{"formula": "MgGeAs2", "sg": "I-42d", "case": "Pt substituting for Mg, 1 in 8", "xc": "r2SCAN meta-GGA", "substitution energy [eV]": 1.59}
{"formula": "YAuO", "sg": "P4/nmm", "case": "substitutional Zr impurity at the Y site, sublattice concentration 1/8", "xc": "HSE06 hybrid DFT", "substitution energy [eV]": 0.88}